all-amorphous ZrO2-on-Al2O3 stack, O atom (bonded to 2 Zr at 1.97 to 2.00 Å with an angle of 142°; 5.4 Å from the defect's centre; 5.1 Å into the amorphous ZrO2 from the other interface) at an O vacancy (charge 0; 1.8 Å into the amorphous ZrO2 from the interface) in a stack by HSE06 ΔSCF (remark: atoms' shifts narrowly missed their lab check; one small model of the interface) => core-level O 1s binding-energy shift (relative to the same atom without the defect) -0.06 eV